First-principles data

monoclinic HfO2 (space group #14), Y at the Hf position complexed with a H interstitial defect, charge state +1, total spin 1/2, approximate point group C1 by DD-PBE0 on HSE06 geometries → total spin population on the H atoms 0.00 electrons, total spin population on the Hf atoms -0.04 electrons, total spin population on the O atoms 1.04 electrons, total spin population on the Y atoms 0.00 electrons
O vacancy with 2 N in place of 2 O beside it near the interface of orthorhombic Hf0.5Zr0.5O2(100) on amorphous SiO2, within orthorhombic-phase Hf0.5Zr0.5O2 at a distance of 0.3 Å from interface 1 by HISS (remark: one site in one model; the defect moves or rebonds away from this site; includes a wider rearrangement of the stack; the same calculation in HSE06 missed its lab check) → ε(+5/+3) − E_VBM (orthorhombic Hf0.5Zr0.5O2) 2.18 eV, ε(+3/0) − E_VBM (orthorhombic Hf0.5Zr0.5O2) 2.39 eV, ε(0/-2) − E_VBM (orthorhombic Hf0.5Zr0.5O2) 6.11 eV
gas-phase electron-impact dissociative ionization Cr(CO)4(PF3) + e⁻ → PF3⁺ + Cr(CO)4 + 2e⁻ by PBE0-D3(BJ)//ωB97X-D3(BJ) (remark: not checked against measurements) → Eth (thermochemical, 0 K) 12.81 eV
OH⁻-mediated Si–Ge bond scission in the SiGe model cluster SiH2(GeH3)-GeH3 in water, 1 extra explicit H2O, 1 M etchant, associative mechanism by PBE0-D3(BJ)/SMD//B3LYP-D4 (remark: this method missed its lab check; with so few waters the separated reactants lie too high, so the etchant seems too reactive) → Gibbs energy change ΔG for forming the prereaction complex from the separated reactants at 25 °C 25.7 kJ/mol, activation free energy from the separated reactants to the first transition state (Si–O bond formation) at 25 °C 42.9 kJ/mol, ΔG(INT1, adduct) at 25 °C relative to separated reactants -4.4 kJ/mol, ΔG(isolated reactants → transition state 2) for cleavage of the Si–Ge bond at 25 °C 17.0 kJ/mol, free energy of intermediate 2, with the bond cleaved and a new group on the centre, relative to the isolated reactants at 25 °C -10.0 kJ/mol, ΔG‡ for H transfer via TS3 measured from the separated reactants at 25 °C -0.4 kJ/mol
reaction Al(N(CH3)2)3* → Al(N(CH3)2)2* + N(CH3)2* on Al/Ni-terminated NiAl(110) precovered with 4.3 N(CH3)2 per nm², A = 1.64 nm² by RPBE//rev-vdW-DF2 (remark: the barrier may be far too high, as the path may not begin at the reactant's lowest pose; the saddle has no imaginary mode on a rigid slab; the layer rearranges into a higher form than its reference, and a lower one may exist; the search may have missed a lower arrangement of the layer; the reactant is unbound in this method, so this means little) → activation energy from the adsorbed reactant 5.52 eV
Ta5N6 (space group P63/mcm), Si migration by the interstitial mechanism by RPBE on r2SCAN geometries (remark: not checked against measurements; a lower path may be missing; may be a little too low, as the path may rely on the cell's periodic images) → barrier to migration parallel to the (001) plane 3.00 eV, upper bound on the 3D migration barrier 7.70 eV, highest saddle-point energy along the Si diffusion path relative to bulk Si 6.10 eV
monoclinic ZrO2, Mg at the Zr position complexed with Ti at the Zr position, charge -2, atom: Ti with 7 O at 1.80 to 2.39 Å, part of the defect by r2SCAN ΔSCF (remark: such values missed their lab check, which had only other elements) → Ti 2p core-level binding energy shift relative to substitutional Ti on the Zr site in charge state 0 -0.55 eV, Ti 2p initial-state CLS vs. Ti_Zr (q = 0) -0.67 eV, final-state contribution to the Ti 2p core-level shift relative to Ti on the Zr site in charge state 0 0.12 eV
amorphous ZnSnO3, reaction Sn-O + H2O → Sn-OH + H-O of one molecule with one Sn-O bond, at one 2.29 Å bond picked for a low product, with the attacked Sn bonded to 6 O, and the leaving O to 2 Zn and 2 Sn at angles of 97°, 102° and 133° to the bond by transition-state theory on r2SCAN+rVV10 (remark: not checked against measurements; a learned potential made the glass; other bonds change too; may be several orders of magnitude too high; the search is unsure in glasses with a metal; the attacked bond doesn't fully break; no tunnelling or back reaction) → base-10 logarithm of the unimolecular rate constant in s⁻¹ for reaction of the pre-reactive complex at 25 °C -11.7, reaction rate per bond at 25 °C in equilibrium with a gas reservoir at 1 bar (log10 of the value in s⁻¹) -12.0
antiferrodistortive SrTiO3, Co at the Ti position, charge +1, spin 1, about C1 symmetry, nucleus: O with 1 Co at 1.76 Å, 1 Ti at 2.25 Å and 4 Sr at 2.68 to 2.81 Å, 1.76 Å from the atom with the most spin by r2SCAN on HSE06 geometries (remark: a lower, rearranged state exists; some of the distortion may be the host's own) → CQ(¹⁷O) -4.56 MHz, site spin magnetisation (Voronoi-cell integration) 0.320 electrons
3-atom aluminum cluster on the bare (110) surface of rutile TiO2 by r2SCAN+rVV10 (remark: depends on the slab's thickness; this method missed its lab check; reactions weren't searched for, so a lower one may exist) → energy of a surface-bond-breaking form relative to the ground-state intact form 1.75 eV
an N vacancy near the interface of Si3N4 on Si(111), 3.2 Å into the amorphous Si3N4 from interface 1, at a site bonded to 3 Si by TASK (remark: one site in one model; the same calculation in HSE06 missed its lab check) → E(+1/0) − EV, with EV of Si 0.07 eV, E(0/-1) − EV, with EV of Si 0.67 eV
BN (space group F-43m), Ti on B's site, charge -1, spin 1, about Td symmetry, nucleus: N with 4 B at 1.56 to 1.59 Å, 3.0 Å from the atom with the most spin, mean of 12 alike by DD-PBE0 on HSE06 geometries (remark: the sign means little, as η is near 1) → e²Qq/h (¹⁴N) 0.22 MHz
Si(110) covered with hydrogen except at the reacting site, band of the bend of SiH bonded to Ge and two Si (2 modes per cell) beside the reacting site before the step SiHCl3(g) → SiHCl2* + Cl* (at two bonded surface atoms (bare Ge and bare Ge)), simulation cell of 1.3 nm² by r2SCAN+rVV10 → min. harmonic freq. in the band 609 cm-1, harmonic vibrational frequency of the band's highest mode 640 cm-1
otherwise clean GaAs(110), strained by +1.5% in its plane, reaction CH3* + H* → CH4(g) (recombinative desorption) at two bonded surface atoms (Ga-CH3 and As-H), 1.39 nm² cell by rev-vdW-DF2//r2SCAN+rVV10 (remark: not checked against measurements) → reaction energy with products at infinite separation -0.26 eV, ΔE_rxn (adsorbed products, before desorption) -0.41 eV, energy of desorption of the gaseous product 0.15 eV
SiH2Cl adsorbed on Si-terminated IrSi(011) (axes b < a < c) carrying 8.9 preadsorbed Cl per nm², A = 1.57 nm² by RPBE//rev-vdW-DF2 (remark: the same calculation in rev-vdW-DF2 missed its lab check on clean surfaces; the layer rearranges into a higher form than its reference, and a lower one may exist) → energy of formation from SiH4(g), HCl(g) and H2(g) -0.03 eV, change in E_ads with respect to the pristine surface (positive = less strongly bound) 1.61 eV
gas-phase reaction Hf(CH3O)(MeCp)2(CH3) + Si(O)(OSiH3)2 → Hf(OSi(CH3)(OSiH3)2)(CH3O)(MeCp)2, second reactant: a molecular model of a silanone, which is an Si=O; surface modeled: silica by ωB97X-D3(BJ) → first reactant's reacting Hf–C bond length 2.27 Å, Mayer bond order (MBO) of the reactive Hf–C bond in the first reactant 1.07, net charge on the Hf atom in reactant 1 by Hirshfeld partitioning 0.56 e
Ga-N bond cleavage of GaCl2(H2O)-NHGa(OH)2(H2O) by aqueous H2O2 on a path conserving the O-O bond of H2O2, with GaCl2(H2O)-NHGa(OH)2(H2O) a cluster model of GaN, 3 extra explicit H2O, [etchant] = 1 M, incoming ligand coordinates to the metal first by ωB97M-V/C-PCM//B3LYP-D4 (remark: this method missed its lab check; the metal has fewer neighbors than in many solids, so may react far more easily than its film; the metal may hold too few waters; ωB97M-V's barriers on metals are below measured ones; forms with a further bridge, which can be much lower, were left out) → activation free energy at 25 °C (largest rise from the reactants or any earlier minimum) 67.5 kJ/mol, log10(k_Eyring/s⁻¹) per bond at 25 °C with 1 mol/L etchant 1.0
rhombohedral YOF (space group #166), vanadium at the Y position by r2SCAN with HSE06 band edges (remark: the carriers may be the host's own; a charge may not be stable; this method missed its lab check) → minimum stable charge state -3 e
amorphous In-Ga oxide (In:Ga = 1:2), O atom (bonded to 1 In and 2 Ga; 3.89 Å from the defect) at interstitial H (charge -1; as a hydroxyl; nearest metals Ga at 2.5 Å, In at 2.7 Å, Ga at 3.1 Å, In at 3.2 Å and Ga at 3.2 Å) by r2SCAN meta-GGA (remark: such values missed their lab check; a learned potential made the glass; the structure isn't a minimum in HSE06; metals trap two of the electrons, and in HSE06 such forms are almost never as stable as charge +1; includes a lasting rearrangement of the glass) → nuclear quadrupole coupling constant C_Q of ¹⁷O 3.01 MHz, quadrupolar asymmetry 0.68
dissociation of adsorbed Si2H6 into adsorbed SiH3SiH2 and H on F-precovered Ir(211) (12.8 F atoms per nm²), A = 1.09 nm² by r2SCAN+rVV10//rev-vdW-DF2 (remark: the same calculation in rev-vdW-DF2 missed its lab check on clean surfaces' barriers; the layer rearranges into a higher form than its reference, and a lower one may exist; a pose with a barely broken bond is lower; an adsorbed state may be short-lived; it may split as it lands; the barrier may be too low, as DFT didn't follow the whole path; an earlier saddle may be higher) → activation energy from the adsorbed reactant 0.21 eV
O-deficient site (V_O) with added S close to the a-SiO2/a-InGaZnO4 interface, distance from interface 1 into the amorphous InGaZnO4: 3.3 Å by HISS (remark: one site in one model; the glass itself may hold the carrier; the passivant doesn't stay bonded at the defect; includes a wider rearrangement of the stack; an unsure charge correction; the same calculation in HSE06 missed its lab check) → Et − Ev (+6/0), a-InGaZnO4 3.05 eV
hydroxylated rutile SnO2(110) with 4.7 terminal OH and 4.7 bridging OH per nm², reaction O-H* + InCp → O-In* + CpH (first ligand exchange), surface supercell of 1.29 nm² by r2SCAN+rVV10 (remark: sensitive to the slab's thickness) → q_Bader of the reacting In atom at the TS 0.84 e
an O vacancy near the interface of amorphous Al2O3 on bixbyite In2O3(001), 5.1 Å into the amorphous Al2O3 from interface 2, at a site bonded to 3 Al by HSE06 hybrid DFT (remark: one site in one model; one charge is only metastable; this method missed its lab check) → +1/0 transition level above the VBM of bixbyite In2O3 3.70 eV, transition level below conduction band of bixbyite In2O3 (+1/0) -1.10 eV, Et − Ev (+1/0), a-Al2O3 3.44 eV, E_CBM(a-Al2O3) − ε(+1/0) 2.00 eV
hexagonal TiB2 (space group #191), V_Ti–Cl complex, Cl coordinated by 6 B and 2 Ti by r2SCAN meta-GGA → lowest of the three local vibrational mode energies of Cl (host atoms fixed) 29 meV, intermediate ħω of the three localized Cl modes in a rigid host lattice 32 meV, highest Cl vibrational frequency ħω in the rigid-lattice approximation 42 meV